Computed values

PBE predicts that the point defect Pb$_{As}$ (next to 3 Hf and 6 Ru) in Hf$_3$Ru$_3$As$_2$P [P3] (1/6 substitution) (remark: doubtful: it includes the strain energy of another functional's geometry) has a substitutional energy of 2.68 eV.

rSCAN gives the point defect Al$_{Ga}$ (site 1 of 2) in In$_2$GaN$_3$ [P3m1] (1/6 substitution) (remark: doubtful: it includes the strain energy of another functional's geometry) a substitutional energy of -1.81 eV.

r²SCAN+rVV10 gives the point defect N$_{C}$ in C [Fmmm] (1/64 substitution) (remark: doubtful: the cells may differ in a second way, such as a distortion that only some of them made, so their differences needn't come from the stated change) a substitutional energy of 0.62 eV.

PET-OMat-S (machine-learned potential) gives the point defect Ge$_{In}$ in CuPt-ordered In$_{0.5}$Al$_{0.5}$P (1/7 substitution) a substitutional energy of 0.48 eV.

r²SCAN gives O substituting for N (next to 4 Sc and 2 Y) in Y2Sc3N5 [Immm] (1 in 15) a substitutional energy of -3.15 eV.

r²SCAN+SOC predicts that the point defect Ge$_{Sb}$ (site 2 of 5) in In$_2$Ga$_4$PSb$_5$ [Pm] (1/10 substitution) (remark: doubtful: it includes the strain energy of another functional's geometry) has a substitutional energy of 0.54 eV.

vdW-DF gives the point defect P$_{Te}$ in MoSeTe [P6$_3$mc] (1/8 substitution) (remark: doubtful: it includes the strain energy of another functional's geometry) a substitutional energy of 0.27 eV.

PBEsol predicts that the point defect C$_{N}$ (next to 3 Ti and 3 V) in VZrTiN$_3$ [P3m1] (1/12 substitution) has a substitutional energy of 1.41 eV.

PET-OMat-S+D3(BJ) (machine-learned potential) predicts that the point defect Te$_{As}$ (site 1 of 2) in In$_2$Al$_2$AsSb$_3$ [Pm] (1/4 substitution) has a substitutional energy of 0.15 eV.

PBE gives vanadium at the Hf position in HfGeO$_4$ [C2/c] (1/4 substitution) (remark: doubtful) a substitutional energy of 5.37 eV.

PBE+D3(BJ) gives the point defect Si$_{Ga}$ (site 2 of 2) in GaSe [P$\bar{6}$m2] (1/16 substitution) (remark: doubtful) a substitutional energy of 1.64 eV.

MACE-MPA-0 (machine-learned potential) gives the point defect S$_{Cl}$ in Sn$_2$SbCl [R$\bar{3}$m] (1/7 substitution) a substitutional energy of 0.67 eV.

LDA gives the point defect Cd$_{Ca}$ in cubic perovskite CsCaCl$_3$ (1/7 substitution) a substitutional energy of 4.21 eV.

PBE gives the point defect S$_{N}$ (site 1 of 2) in Sc$_2$InN$_3$ [Immm] (1/15 substitution) (remark: doubtful: it includes the strain energy of another functional's geometry) a substitutional energy of 1.24 eV.

LDA predicts that the point defect S$_{N}$ in rocksalt ZrN [Fm$\bar{3}$m] (1/16 substitution) (remark: doubtful: it includes the strain energy of another functional's geometry) has a substitutional energy of 2.68 eV.

PBEsol gives the point defect Zn$_{Cu}$ (site 2 of 3) in RuCu$_3$Al$_8$ [C222] (1/9 substitution) (remark: doubtful: it includes the strain energy of another functional's geometry) a substitutional energy of 0.44 eV.

PBEsol gives the point defect Ag$_{Au}$ in PdAu [R$\bar{3}$m] (biaxial ε$_∥$ = -0.5% in (0001) ({111} in cubic indices), 1/16 substitution) a substitutional energy of -0.06 eV.

PBEsol gives the point defect P$_{S}$ (site 2 of 2) in Cd$_5$S$_2$SeTe$_2$ [Cm] (1/6 substitution) a substitutional energy of 1.66 eV.

PBEsol gives the point defect Hf$_{Ta}$ in TaNbO$_5$ [Pmc2$_1$] (1/4 substitution) (remark: doubtful) a substitutional energy of 0.55 eV.

r²SCAN+SOC gives the point defect Cl$_{C}$ in Hf$_2$CN [P$\bar{1}$] (1/8 substitution) (remark: doubtful: it includes the strain energy of another functional's geometry) a substitutional energy of 2.88 eV.

PBE gives S substituting for N (site 2 of 4) in Nb4WCN4 [P3m1] (1 in 16) (remark: doubtful: it includes the strain energy of another functional's geometry) a substitutional energy of 2.25 eV.

SevenNet-0 (machine-learned potential) gives Cl substituting for O (4-fold site) in Na2SiO3 [Cmc21] (1 in 18) a substitutional energy of 3.86 eV.

PET-OMat-S+D3(BJ) (machine-learned potential) predicts that P substituting for N (site 2 of 6) in GaAlN2 [Cm] (1 in 12) has a substitutional energy of 3.17 eV.

rVV10 gives the point defect P$_{Te}$ (site 1 of 2) in a sheet of GeSb$_2$Se$_2$Te$_2$ (1/8 substitution) a substitutional energy of 0.75 eV.

PET-OMat-S (machine-learned potential) predicts that the point defect Ni$_{Ru}$ in LaRuSi [P4/nmm] (1/8 substitution) has a substitutional energy of 0.46 eV.

r²SCAN+D3(BJ) gives the point defect P$_{As}$ in thortveitite-type Mg$_2$As$_2$O$_7$ (1/6 substitution) (remark: doubtful: it includes the strain energy of another functional's geometry) a substitutional energy of -3.94 eV.

MACE-MPA-0 (machine-learned potential) predicts that the point defect C$_{N}$ (site 2 of 3) in HfZrTiN$_3$ [C2] (1/15 substitution) has a substitutional energy of 1.35 eV.

TPSS gives the point defect W$_{Zr}$ in ZrCl$_3$ [P6$_3$/mcm] (1/6 substitution) (remark: doubtful: it includes the strain energy of another functional's geometry) a substitutional energy of 5.05 eV.

PET-OMat-S (machine-learned potential) gives the point defect Se$_{Te}$ in 1T-CrTe$_2$ [P$\bar{3}$m1] (1/18 substitution) (remark: doubtful: it includes the strain energy of another functional's geometry) a substitutional energy of -0.34 eV.

r²SCAN predicts that the point defect Pb$_{Al}$ in C15 CaAl$_2$ (1/16 substitution) has a substitutional energy of 0.22 eV.

LDA predicts that the point defect Ni$_{Fe}$ in Fe [Fm$\bar{3}$m] (1/27 substitution) (remark: doubtful: it includes the strain energy of another functional's geometry) has a substitutional energy of 0.22 eV.

PET-OMat-S (machine-learned potential) predicts that the point defect La$_{Ba}$ (12-fold site) in Ba$_3$SrNb$_2$O$_9$ [P$\bar{3}$m1] (1/6 substitution) has a substitutional energy of -0.14 eV.